A 2D slab of BiSbSeTe₂ (R3m, #160) (number of layers: 2) was studied in PBE+D3(BJ), where its energy of cleavage equals 0.49 J/m2. A 2D slab of AuScSSe (P3m1, #156) (number of layers: 2) was studied in PET-MAD-S 1.6+D3(BJ) (machine-learned potential), where its energy of cleavage equals 0.42 J/m2. Within PBE+D3(BJ), a 2D slab of SiSSe (P3m1, #156) (number of layers: 2) is found to have an energy of cleavage of 0.39 J/m2. A sheet of SnBeS2 (Cm) (2 layers) was studied in PET-OMAD-S+D3(BJ) (machine-learned potential), where its energy of cleavage equals 0.68 J/m2. A 2D slab of tetradymite-type Bi₂SeTe₂ (number of layers: 3) was studied in MACE-MPA-0+D3(BJ) (machine-learned potential), where its energy of cleavage equals 0.44 J/m2. Within PET-OMat-S+D3(BJ) (machine-learned potential), a sheet of ZrSnS4 (P2/m) (2 layers) is found to have an energy of cleavage of 0.38 J/m2. A sheet of InGaS2 (R3m) (1 layer) was studied in PBE+D3(BJ), where its energy of cleavage equals 0.29 J/m2. Within PBE+D3(BJ), a 2D slab of HfZrN₂I₂ (R3m, #160) (number of layers: 3) is found to have an energy of cleavage of 0.36 J/m2. A 2D slab of tetragonal FeTe (number of layers: 4) was studied in PBE+D3(BJ), where its energy of cleavage equals 0.61 J/m2. Within PBE+D3(BJ), a 2D slab of ZrTiSeS₅ (Pm, #6) (layer count 1) is found to have an energy of cleavage of 0.42 J/m2. A sheet of Hf2ZrS6 (C2/m) (2 layers) was studied in DFT (LDA), where its energy of cleavage equals 0.26 J/m2. A sheet of WMoSe4 (C2/m) (2 layers) was studied in PBE+D3(BJ), where its energy of cleavage equals 0.59 J/m2.